First-principles data

V5Al (Cmmm) was studied in HSE06, where its lowest zone-center optical phonon frequency (negative if imaginary) equals 160.1 cm-1. Within HSE06, PdIr7Si4 (I-42m) is found to have a V/N of 14.6 Å3/atom. Within rev-vdW-DF2, zinc silicon nitride (R3m) (at 5 GPa) is found to have a calculated lowest direct bandgap of 0.788 eV. TaWMoSi6 (Fmm2) was studied in PET-MAD-S 1.6 (machine-learned potential) (remark: without LO-TO splitting), where its ω_max(Γ) equals 412 cm-1. Within r2SCAN, Cu2CdHfSe2Te2 (Fmm2) is found to have a V/N of 27.1 Å3/atom. Within SevenNet-l3i5 (machine-learned potential), TiV4W (F-43m) (-1% (001) biaxial strain) is found to have a V/N of 14.6 Å3/atom. orthorhombic perovskite potassium niobium oxide (-1.2% (001) biaxial strain) was studied in LDA, where its calculated VBM–CBM gap equals 2.04 eV. CTe2 (Pa-3) was studied in DD-r2SCANH, where its calculated VBM–CBM gap equals 2.74 eV. SrMg2Bi2 (P-3m1) was studied in BEEF-vdW, where its E_form equals -0.57 eV atom⁻¹. aluminium arsenate (P2_1) (in the AlPO4 lattice) was studied in HSE06, where its mean nearest-neighbour (NN) spacing equals 1.670 Å and its average As-site bond length (4 nearest neighbors) equals 1.663 Å. Within HSE06, Pb4CdSnS6 (P-3m1) is found to have an E_form of -0.54 eV atom⁻¹. Within r2SCAN, scheelite-type PbWO4 (I41/a) (started as C2/c) is found to have a mass per unit volume of 8.363 g/cm3, a mean nearest-neighbour (NN) spacing of 1.925 Å, a lattice parameter a of 5.481 Å, a c-axis lattice parameter of 12.03 Å and a closest interatomic contact involving tungsten of 1.787 Å. When PbWO4 (I41/a) is measured, the density is 8.411 g/cm³ (stolzite, tetragonal, X-ray) and a = 5.46, c = 12.05 Å (stolzite). Within LDA, RbKZnSn (P21/m) (+3.6% biaxial strain in the (001) plane) (remark: doubtful: the k-points may have missed a band edge, or a crossing of bands) is found to have a calculated VBM–CBM gap of 0.31 eV. Within MACE-MPA-0 (machine-learned potential), TiAuGa (F-43m) is found to have a V/N of 18.9 Å3/atom. Cs2KZrOH5 (I4mm) was studied in r2SCAN, where its V/N equals 20.7 Å3/atom. VNb (Cmmm) (in the TaNb lattice) was studied in PBEsol+DMFT, where its largest long-lived d-shell local moment in the paramagnetic state equals 0.870 Bohr magnetons, its maximum equal-time d-shell moment equals 2.126 Bohr magnetons and its quasiparticle mass renormalization equals 1.642. Within HSE06, Ba2CdTe2F2 (P-4m2) (in the Ba2ZnTe2F2 lattice) is found to have a calculated VBM–CBM gap of 2.71 eV. In2Ga2NSb3 (P3m1) was studied in PET-OMAD-S (machine-learned potential), where its C44 equals 18.50 GPa, its Poisson's ratio (Hill) equals 0.335, its empirically predicted hardness H_V equals 2.999 GPa, its polycrystalline longitudinal elastic wave velocity v_l equals 3.683 km/s, its aggregate shear-wave velocity V_S equals 1.835 km/s and its Θ_D (elastic) equals 206.0 K. Within PET-OMAD-S (machine-learned potential), chalcopyrite cadmium tin arsenide (I-42d) is found to have a shear modulus (VRH average) of 24.58 GPa, a Young's modulus E in the Hill approximation of 64.02 GPa, a C11 of 75.81 GPa, a C12 of 43.71 GPa, a C13 of 43.31 GPa and a C33 of 73.41 GPa. When it is measured, the Young's modulus is 75.3 GPa. Within HSE06, Ca4As2HBr (R-3m) is found to have a calculated lowest direct bandgap of 2.489 eV. BeHg2Zn2Te5 (R3m) was studied in PET-OMat-S (machine-learned potential), where its C44 equals 16.34 GPa, its Poisson's ratio (Hill) equals 0.306, its polycrystalline longitudinal elastic wave velocity v_l equals 3.165 km/s, its aggregate shear-wave velocity V_S equals 1.673 km/s and its Θ_D (elastic) equals 177.3 K. Within r2SCAN+D3(BJ), GeZr4S3Se7 (P3m1) (in the HfZr4S3Se7 lattice) is found to have a lowest zone-center optical phonon frequency (negative if imaginary) of 13.62 cm-1. Within r2SCAN+rVV10, Al4P3As (R-3m) is found to have a V/N of 16.5 Å3/atom. Li2Ba2PAs (P-6m2) was studied in LDA, where its C13 equals 28.04 GPa, its C33 equals 67.11 GPa, its C44 equals 34.69 GPa, its Poisson's ratio (Hill) equals 0.211, its polycrystalline longitudinal elastic wave velocity v_l equals 4.448 km/s and its aggregate shear-wave velocity V_S equals 2.693 km/s.